Calculated properties

Mg3N2 (Ia-3), Co atom occupying a Mg lattice site (CoMg), site fraction 1/24 | DFT-HSE06 | substitution energy E_sub 1.25 eV
W2B (I4/mcm), As atom occupying a W lattice site (AsW), site fraction 1/16 | PET-OMat-S (machine-learned potential) | substitution energy E_sub 2.72 eV
LaZn3In (C2/m), Cd substituting for Zn (4-fold site), 1 in 18 | vdW-DF2 (remark: doubtful: it includes the strain energy of another functional's geometry) | substitution energy E_sub 0.20 eV
AlCu4Ti3 (Pmm2), Zn atom occupying an Al lattice site (ZnAl), site fraction 1/4 | DFT-r2SCAN | substitution energy E_sub 0.79 eV
Bi3Ba4KO (Fmmm), Y atom occupying a Ba lattice site (YBa), site fraction 1/16 | MACE-MPA-0 (machine-learned potential) | substitution energy E_sub 0.29 eV
Au3PdZr2 (P4mm), Cd atom occupying a Pd lattice site (CdPd), site fraction 1/4 | DFT-HSE06 | substitution energy E_sub 2.08 eV
eta2-AlCu (C2/m), Cd substituting for Al (next to 5 Al and 6 Cu), 1 in 15 | DFT-r2SCAN | substitution energy E_sub 0.63 eV
Lu2Ge2O7 (C2/m), Cl substituting for O (site 3 of 3), 1 in 21 | WC (remark: doubtful: it includes the strain energy of another functional's geometry) | substitution energy E_sub 3.17 eV
Ga3NiPt4Y2 (C222), Cd atom occupying a Ga lattice site (CdGa) (8-fold site), site fraction 1/9 | optB88-vdW (remark: doubtful: it includes the strain energy of another functional's geometry) | substitution energy E_sub 0.57 eV
Mo6PtNi (P4/mmm), V substituting for Mo (next to 8 Mo and 4 Ni), 1 in 24 | DFT-r2SCAN | substitution energy E_sub -0.08 eV
ZrTiSn (P4/nmm), Ta substituting for Zr, 1 in 8 | DFT-r2SCAN | substitution energy E_sub 1.52 eV
CdGeP2 chalcopyrite, Co atom occupying a Ge lattice site (CoGe), site fraction 1/8 | MACE-MPA-0 (machine-learned potential) | substitution energy E_sub 0.27 eV
chalcopyrite AlCuS2 (I-42d), Cr atom occupying a Cu lattice site (CrCu), site fraction 1/10 | DFT-PBEsol | substitution energy E_sub 1.20 eV
Ga3In3PSb5 (Cm), Cd atom occupying an In lattice site (CdIn) (next to 1 P and 3 Sb), site fraction 1/9 | DFT-HSE06 | substitution energy E_sub 0.67 eV
Zn3AuHf4 (Pmm2), Sc atom occupying a Hf lattice site (ScHf) (next to 2 Au, 6 Hf and 5 Zn), site fraction 1/16 | DFT-PBEsol | substitution energy E_sub -0.26 eV
WHfSi (Pnma), Cr atom occupying a W lattice site (CrW), site fraction 1/8 | DFT-HSE06 | substitution energy E_sub 1.12 eV
YGaAl2N4 (Pm), Zn substituting for Ga, 1 in 4 | r²SCAN+rVV10 | substitution energy E_sub 2.36 eV
AgC4N3 (Ima2), Cu atom occupying an Ag lattice site (CuAg), site fraction 1/4 | r²SCAN+D4 | substitution energy E_sub -0.60 eV
InCuSc (P63/mmc), Nb atom occupying a Sc lattice site (NbSc), site fraction 1/12 | DFT-r2SCAN | substitution energy E_sub 1.24 eV
Sn2In3AgS8 (R3m), Bi atom occupying a Sn lattice site (BiSn) (6-fold site), site fraction 1/4 | optB88-vdW (remark: doubtful: it includes the strain energy of another functional's geometry) | substitution energy E_sub -0.16 eV
Mg2SiO4 (Cmc21), W substituting for Si, 1 in 10 | DFT-r2SCAN (remark: doubtful: the run may have ended in a false, metastable or unconverged electronic or spin state) | substitution energy E_sub 3.69 eV
Bi3Hf2Cu (P-4m2), Hg atom occupying a Cu lattice site (HgCu), site fraction 1/4 | vdW-DF (remark: doubtful: it includes the strain energy of another functional's geometry) | substitution energy E_sub -0.24 eV
Ca3PtPd2Ni6 (C2/m), Au substituting for Ni, 1 in 18 | DFT-r2SCAN | substitution energy E_sub -0.69 eV
PdAl (P213), Cd substituting for Al, 1 in 16 | DFT-PBEsol | substitution energy E_sub 1.58 eV
GaAl3B2As6 (P3m1), Si substituting for As (site 3 of 6), 1 in 24 | DFT-HSE06 (remark: doubtful: it includes the strain energy of another functional's geometry) | substitution energy E_sub 2.37 eV
Y2Pt3PdGe4 (C222), Ag substituting for Pt (4-fold site), 1 in 9 | SevenNet-0 (machine-learned potential) | substitution energy E_sub 1.16 eV
chalcopyrite CuBS2, Na atom occupying a Cu lattice site (NaCu), site fraction 1/10 | DFT-HSE06 (remark: doubtful: it includes the strain energy of another functional's geometry) | substitution energy E_sub -0.39 eV
HfCrCN (Cm), vanadium atom occupying a Cr lattice site, site fraction 1/8 | DFT-r2SCAN | substitution energy E_sub -0.62 eV
WNbS4 (R3m), Se atom occupying a S lattice site (SeS) (site 3 of 8), site fraction 1/24 | rVV10 (remark: doubtful: it relaxed to a cell whose proportions differ from the given one's by over 8%) | substitution energy E_sub 0.64 eV
V2MgO4 (I41/amd), Nb atom occupying a Mg lattice site (Nb_Mg), site fraction 1/4 | DFT-r2SCAN (remark: not the ground state; doubtful: the cell's symmetry or starting geometry may have kept it from a lower structure) | substitution energy E_sub 2.80 eV
Au2Nb3 (I4/mmm), Ti atom occupying a Nb lattice site (TiNb) (next to 2 Au and 12 Nb), site fraction 1/15 | PET-OMat-S (machine-learned potential) | substitution energy E_sub 0.01 eV
HfTa2TiSe8, Br substituting for Se (site 1 of 8) in a sheet, 1 in 32 | DFT-PBEsol | substitution energy E_sub -0.55 eV